First-principles data

HfK2SnTe4 (P2/m, no. 10) | DFT (PBEsol) | θ<sub>D</sub> from elastic constants: 187.5 K
CdZn7S5Se3 (P3m1) | DFT (PBEsol) | θ<sub>D</sub> from elastic constants: 297.7 K
B<sub>5</sub>P<sub>2</sub>AsSb<sub>2</sub> (C2, #5) | PET-OMat-S (machine-learned potential) | θ<sub>D</sub> from elastic constants: 628.3 K
Sc4BSe3 (Cmmm) | DFT (PBEsol) | θ<sub>D</sub> from elastic constants: 448.0 K
MgPb<sub>2</sub>SnTe<sub>2</sub>S<sub>2</sub> (P2/m, #10) | PET-OMat-S (machine-learned potential) | θ<sub>D</sub> from elastic constants: 211.2 K
Pb<sub>3</sub>Si (Pmma, #51) | hybrid DFT (HSE06) | θ<sub>D</sub> from elastic constants: 142.3 K
ordered NbAs<sub>0.25</sub>P<sub>0.75</sub> (C2, #5) | DFT (PBEsol) | θ<sub>D</sub> from elastic constants: 526.4 K
Cu<sub>2</sub>CdI<sub>4</sub> (I-42m, #121) | GFN1-xTB (tight binding) | θ<sub>D</sub> from elastic constants: 147.6 K